Simulation summary

r2SCAN predicts that ordered CaGa₁.₅Al₀.₅ (space group Cm) has a formation energy of -0.53 eV/atom.
PET-MAD-S 1.6 (machine-learned potential) gives KYIn2I5Cl (space group P1) a formation energy of -1.43 eV/atom.
r2SCAN gives ordered Cs₀.₅Rb₀.₅NaZr₀.₅Ti₀.₅O₃ (space group Amm2) a formation energy of -2.68 eV/atom.
HSE06 predicts that ZnCaK₂F₆ (space group Fm-3m) has a formation energy of -3.13 eV/atom.
AM05 predicts that SrNiZnGe2 (space group I4mm) has a formation energy of -0.40 eV/atom.
PET-OMat-S (machine-learned potential) gives Cu₂MgSiTe₄ (space group I-42m) a formation energy of -0.28 eV/atom.
PBEsol gives full-Heusler Mn₂TiSi a formation energy of -0.60 eV/atom.
r2SCAN predicts that SnBa₃S₄ (space group Pmm2) has a formation energy of -1.93 eV/atom.
r2SCAN gives ZrLuN₂ (space group R-3m) a formation energy of -2.04 eV/atom.
PBEsol predicts that InMn₂B₂ (space group Cmmm) has a formation energy of -0.24 eV/atom.
MS-PBEl predicts that ordered In₀.₅Al₀.₅P₀.₅As₀.₅ (space group R3m) has a formation energy of -0.39 eV/atom.
PBEsol gives Cu₃Li₂KP₂ (space group R-3m) a formation energy of -0.37 eV/atom.